Simulation summary

crystal, symmetry, system, method, cleavage energy E_cl [J/m^2]
NbSeTe, "R3m, no. 160", "two-dimensional crystal, 1-layer-thick film", rVV10, 0.5
YFBr2, P63/mmc, "sheet, 1 layer", DFT-LDA, 0.2
NbPdTe2, P21/c, "sheet, 1 layer", rVV10, 0.5
HTe₂V, "R3m, no. 160", "two-dimensional crystal, thickness of 2 layers", PET-OMat-S+D3(BJ) (machine-learned potential), 0.6